First-principles data

At the r2SCAN on HSE06 geometries level, a hafnium dopant on a zirconium site next to an oxygen interstitial in monoclinic ZrO₂ in P2₁/c (charge +1, spin 1/2, about C1 symmetry, nucleus: Zr with 8 O at 2.07 to 2.58 Å, 2.58 Å from the atom with the most spin) (remark: this charge is never the stable one; the isotropic part lacks core polarization; in a test radical the isotropic part was over 25% off the all-electron value) shows a ⁹¹Zr anisotropic hyperfine coupling constant b (A∥ = a + 2b) of 0.12 MHz.
According to DD-PBE0 on HSE06 geometries, a gallium dopant on a hafnium site next to a lanthanum dopant on a hafnium site in ordered Hf₀.₅Zr₀.₅O₂ in Pc (polar orthorhombic phase, Hf and Zr in alternate (001) planes, charge -1, spin 1/2, about C1 symmetry, nucleus: Zr with 7 O at 2.05 to 2.24 Å, 2.24 Å from the atom with the most spin) (remark: this charge is never the stable one; the isotropic part lacks core polarization) has a ⁹¹Zr anisotropic hyperfine coupling constant b (A∥ = a + 2b) of 0.50 MHz.